At the rSCAN level, SnGe₂SeTe₂ (space group P3m1, no. 156) (remark: doubtful: it includes the strain energy of another functional's geometry) shows a ΔEf of -0.2 eV per atom.
Measurements on La2Al2O6 (R-3c) find a formation enthalpy of -3588 kJ/mol (298 K). According to MS2, LaAlO3 (space group C2/m) (remark: doubtful: it includes the strain energy of another functional's geometry) has a ΔEf of -3.3 eV per atom.
At the SevenNet-0 (machine-learned potential) level, Ag4B3C (space group P-6m2) shows a ΔEf of 0.4 eV per atom.
At the LDA level, SiGe (space group Iba2, no. 45) (remark: doubtful: it includes the strain energy of another functional's geometry) shows a ΔEf of 0.1 eV per atom.
According to rev-vdW-DF2, a freestanding sheet of SnSb₂Se₂Te₂ (space group R3m, no. 160) (1L) has a ΔEf of -0.2 eV per atom.
At the LDA level, Mo₂WSi₆ (space group Immm, no. 71) (remark: doubtful: it includes the strain energy of another functional's geometry) shows a ΔEf of -0.5 eV per atom.
When CoSi2 (Fm-3m) is measured, the formation enthalpy is -102.9 kJ/mol. At the r²SCAN level, fluorite-type CoSi₂ (space group Fm-3m, no. 225) shows a ΔEf of -0.4 eV per atom.
At the PBE+D3(BJ) level, a freestanding sheet of PtSnS₂Se₂ (space group C2/m, no. 12) (1L) shows a ΔEf of -0.3 eV per atom.
Measurements on BaH2 (Pnma) find a formation enthalpy of -171.2 kJ/mol (298 K). At the PET-MAD-S 1.6 (machine-learned potential) level, cotunnite-type BaH₂ shows a ΔEf of -0.6 eV per atom.
Measurements on GeSb2Te4 (R-3m) find a formation enthalpy of -79.14 kJ/mol (layered tetradymite-like, 298 K, silver-saturated, extrapolated from 455-505 K, EMF of galvanic cells). According to r²SCAN, GeSb2Te4 (space group R-3m) (remark: doubtful: it includes the strain energy of another functional's geometry) has a ΔEf of 0.1 eV per atom.
At the LDA level, CdZn₃S₂SeTe (space group Cm, no. 8) (remark: doubtful: it includes the strain energy of another functional's geometry) shows a ΔEf of -0.6 eV per atom.
Measurements on Li2Se (Fm-3m) find a formation enthalpy of -96 kcal/mol, or -1.39 eV/atom (298 K). At the SCAN level, antifluorite Li₂Se (space group Fm-3m, no. 225) shows a ΔEf of -1.4 eV per atom.